DFT results

r2SCAN+rVV10 run on Ru(0001) with 1/4 ML of substitutional Si in the topmost layer (remark: the slab's magnetism may be an artefact; the added element's arrangement is assumed) finished: work function Φ = 4.89 eV
HSE06 on r2SCAN+rVV10 geometries run on a free-standing (101) film of 4 cation layers cut from polar orthorhombic (Pca21) HfO2, polar axis c, with 3 H2O taken up on each face and 1 × (H⁺ taken off on the positive face and H⁺ added on the negative face) per 36 Å² cell (remark: this method missed its lab check; sensitive to the arrangement of H; the k-mesh can miss a band edge) finished: ionisation potential from the bulk valence band maximum at the positively polarised face = 7.60 eV, bulk-referenced IP on the negative side of the polarization = 6.34 eV
rev-vdW-DF2 run on CF3CO on the (111) surface of iridium (remark: this method missed its lab check) finished: formation energy with H2O(g), CH4(g), HF(g) and H2(g) as reference species = 3.64 eV
transition-state theory on HSE06-D3(BJ)//r2SCAN+rVV10 run on SiO2 (amorphous, dried, strained exposed Si, 1.4 free OH/nm²), (cyclopentadienyl)tris(dimethylamido)hafnium adsorbed, 1.45 nm² cell, gas at 10 Pa (remark: not checked against measurements; one patch of a glass that a learned potential made; the adsorbed molecule has a nearly broken bond; the slab has a lower form) finished: log10 of the equilibrium fractional coverage of the molecular (non-dissociated) precursor state at 250 °C, ignoring its reactions = 0.0